Computed values

crystal; case; theory; remark; result
the aqueous cleavage of the Ge-H bond of Ge(GeH3)3-H (a cluster model of germanium) by NH2O⁻; 3 further explicit waters, etchant at 1 mol/L, direct path with no adduct; PBE0-D3(BJ)/SMD//B3LYP-D4; "this method missed its lab check; the change with temperature is unreliable; ωB97M-V's barriers for Ge and SiGe are far above those from measured etch rates"; log10 k (Eyring, per bond, k in s⁻¹, 80 °C, 1 M etchant) -6.4
breaking of the Al-O bond in a cluster model of Al2O3, Al(OH)2(H2O)-OAl(OH)2(H2O), on reaction with HCl in the aqueous phase; reactants plus 3 explicit H2O, preformed etchant complex conc. 1 M, incoming group attaches to the metal first; DLPNO-CCSD(T)/CBS//B3LYP-D4 plus ωB97M-V/SMD solvation; "this method missed its lab check; the change with temperature is unreliable; the vibrations don't confirm a saddle; the metal has fewer neighbors than in many solids, so may react far more easily than its film; the metal may hold too few waters; ωB97M-V's barriers on metals are below measured ones; forms with a further bridge, which can be much lower, were left out"; log10 of the Eyring rate constant per bond (s⁻¹) at 80 °C and 1 M preassociated etchant 5.1